Simulation summary

Formula & System & Functional & Remark & Defect relaxation volume in charge state -2 at E$_{F}$ = E$_{VBM}$ [Å3] & Relaxation volume at charge -2, Fermi level at the bottom of the conduction band [Å3] & Formation energy shift per percent of tensile biaxial (001) strain, q = -2, at E$_{F}$ = E$_{V}$ [meV/%] & Strain derivative of the defect formation energy for uniaxial stress along [100] (tensile strain positive), charge state -2, E$_{F}$ at the VBM, minimum over defect orientations [meV/%] & max ∂E$_{form}$/∂ε for [100] uniaxial stress, tension positive, maximum taken over orientations, charge state q = -2, ε$_{F}$ = VBM [meV/%] \\
\hline
4H-SiC & beryllium dopant on a silicon site neighboring a vanadium dopant on a silicon site, ground-state structure at each charge state q & r2SCAN & not checked against measurements & 2.9 & 2.2 & -70 & -33 & -26 \\